Computed values

r²SCAN+rVV10 gives the reaction O-Ru(C5H5)* + H2O → O-Ru(OH)* + CpH (co-reactant's ligand exchange; following O-H* + RuCp2 → O-Ru(C5H5)* + CpH; the grafted Ru is bonded to one O and one OH of the surface) on α-cristobalite SiO2(101) surface with a single-silanol density of 4.9 nm⁻² (lateral cell area of 1.63 nm²) (remark: this method missed its lab check on barriers; a lower path may exist; a spin crossing wasn't calculated; the product has a lower form) a reverse activation energy from an intermediate of 0.48 eV.
r²SCAN+rVV10 predicts that the reaction GeCl3* + H* → GeCl2* + HCl(g) (elimination from an adsorbed fragment; the group's Cl leaves with the other site's H) at neighbouring atoms of two dimers in one row (Ge-GeCl3 and Ge-H) on otherwise H-covered Ge(001)-2×1 (2.56 nm² cell) (remark: not checked against measurements; the path's product lies well above the lowest) has a reverse reaction barrier relative to the adsorbed product state of 0.09 eV.
rev-vdW-DF2//r²SCAN+rVV10 predicts that the etch step Cl(g) → Cl (on the site's own Si), with the surface's Si-Si and Si-Si (the named bond) parted, and Si-Cl formed (the first reaction of Cl• near the Si-Si back bond of (*Si)2SiCl2; once the site has reacted with 1 Cl2) on Si(111), with one Cl on each top Si atom (1.15 nm² cell) (remark: r2SCAN+rVV10 missed its lab check on barriers; an adsorbed atom starts beneath the surface; another bond may react more easily; includes the strain of a crowded layer; its electronic state is in doubt; semilocal DFT tends to lower or remove radicals' barriers) has a barrier height for the reverse reaction of 2.30 eV.